Ba3Ag2 (#148) | r²SCAN+rVV10 | V/N: 39.9 Å³ per atom
rhombohedral Bi2Te3 (#166) | PBEsol with spin-orbit coupling | E_inv (PBEsol, negative for inverted bands): -0.70 eV
CaC6 (R-3m) | r2SCAN | elastic shear modulus: 113 GPa | Young's modulus: 276 GPa
Sc2O (#141) | r2SCAN | ρph(300 K) along the best-conducting direction (r2SCAN): 39.81 μΩ-cm | ρ_max/ρ_min over crystal directions in r2SCAN: 1.59 | electron-phonon resistivity at 77 K in the Ziman approximation: 4.83 μΩ-cm | r2SCAN phonon-limited TCR at 300 K: 0.412 % per K | Drude relaxation time at 300 K (r2SCAN): 13.8 fs | plasma energy ħω_p (r2SCAN): 2.59 eV
ilmenite ZnSnO3 | HSE06 | net spin moment: 0.00 μB/atom
half-Heusler HfIrSb, temperature: 900, bands: hse06, carriers: holes, doping: 19 | perturbation theory (r²SCAN) | optical dielectric constant (AMSET input): 14.3
ZnGa5Al6Nb3O24 (#8) | r2SCAN | V/N: 10.9 Å³ per atom
MgMo6S8 (R-3) | r2SCAN | bulk modulus: 72 GPa
Cs4K2Ti2O7 (#14) | r2SCAN | net spin moment: 0.00 μB/atom
YAlB4 (Cmmm), (131) surface | r2SCAN | surface energy γ: 2.00 J/m²
τ-Ta2Co21B6 | r2SCAN | D_calc: 9.69 g/cm³ | signed distance to the hull of all other phases (positive above): 10 meV/atom | crystal binding energy relative to isolated atoms: 5.46 eV per atom | DOS at the Fermi level: 0.72 per eV per atom
GaGeP(11-20) (#156) | r2SCAN | surface energy γ: 0.98 J/m²
CsBiSb (#69) | HSE06 | computed energy gap: 0.94 eV
LiMg2Bi2 (#164) | r²SCAN+rVV10 | D_calc: 5.78 g/cm³ | signed distance to the hull of all other phases (positive above): 114 meV/atom | crystal binding energy relative to isolated atoms: 2.37 eV per atom | DOS at the Fermi level: 0.65 per eV per atom
Bi7Te (#166) | r²SCAN+rVV10 | imaginary part of the interband dielectric function averaged over 800–2500 nm: 48.2 | mean absorption cross section per unit volume of a small sphere in water at wavelengths from 700 to 1350 nm: 1.7 μm² per μm³ | mean absorption cross section per unit volume of a small sphere in water at wavelengths from 400 to 700 nm: 7.4 μm² per μm³
ZnAl2Se3 (#156) | r²SCAN with independent particles and HSE06's gap, at long wavelengths | static birefringence Δn (IPA): 0.113 | static refractive index in the independent-particle approximation: 2.58
W6ReIr (#200) | r2SCAN | elastic shear modulus: 148 GPa | Young's modulus: 386 GPa
Fe7Co2(01-12) (#164) | r2SCAN | surface energy γ: 2.71 J/m²
Cu2HfTa2WO11 (C2/c), temperature: 300 | r²SCAN+U | largest principal value of the r2SCAN+U BTE lattice thermal conductivity tensor at 300 K: 3.21 W/mK | r2SCAN+U BTE mean phonon thermal conductivity at 300 K neglecting phonon-isotope scattering: 2.58 W/mK | four-phonon contribution to the total scattering rate of heat-carrying phonons at 300 K (BTE, r2SCAN+U): 13.4 % | mean free path at which the normalized cumulative κph reaches 0.5 at 300 K in r²SCAN+U BTE calculations: 9.1 nm | r2SCAN+U phonon thermal conductivity in the a direction at 300 K from Boltzmann transport theory: 2.39 W/mK | lattice thermal conductivity along the b axis at 300 K (BTE, r2SCAN+U): 2.16 W/mK
KTlSe (#156) | r²SCAN+rVV10 | formation enthalpy: -0.85 eV per atom
Al2Ta6O11 (#164), temperature: 300 | r2SCAN | lattice thermal conductivity along the most conductive direction at 300 K (BTE, r2SCAN): 29.89 W/mK | directionally averaged lattice thermal conductivity κl at 300 K for a monoisotopic composition (Peierls–Boltzmann equation, r2SCAN): 25.94 W/mK | four-phonon contribution to the total scattering rate of heat-carrying phonons at 300 K (BTE, r2SCAN): 1.7 % | phonon MFP at 50% of cumulative κL at 300 K from the Boltzmann transport equation with r2SCAN: 205.2 nm | a-axis lattice thermal conductivity at 300 K (r2SCAN, phonon BTE): 29.89 W/mK | lattice thermal conductivity along the b axis at 300 K (BTE, r2SCAN): 29.89 W/mK
YTe3 (Cmcm), wavelength: 633, thickness: 10 | r²SCAN+rVV10 | CIELAB b*: 16 | chroma in the L*a*b* color space: 24 | solar absorptance αs (flat surface): 42 % | luminous transmittance in daylight (10 nm film): 71 % | energy width of the hyperbolic regime: 1.92 eV | absolute reflectance anisotropy between polarizations at 633 nm: 56 points
Sc2O3 (#38) | r2SCAN | electronic contribution to the dielectric constant from r2SCAN: 3.82; vs expt.: Sc2O3 (Ia-3): electronic permittivity 4 (from n squared)
Cu2MoO4 (#2), temperature: 300 | HSE06 | lattice thermal conductivity along the most conductive direction at 300 K from the Boltzmann transport equation with HSE06: 1.44 W/mK | Tr(κL)/3 of the isotope-pure crystal at 300 K from the phonon Boltzmann equation with HSE06: 1.02 W/mK | proportion of heat-carrying phonon scattering due to 4-phonon interactions at 300 K (Peierls-Boltzmann equation, HSE06 hybrid functional): 24.0 % | κ-weighted median phonon MFP (HSE06, BTE, 300 K): 6.6 nm | phonon thermal conductivity along a at 300 K from the BTE with HSE06 force constants: 1.37 W/mK | lattice thermal conductivity along the b axis at 300 K from the Boltzmann transport equation with HSE06: 0.66 W/mK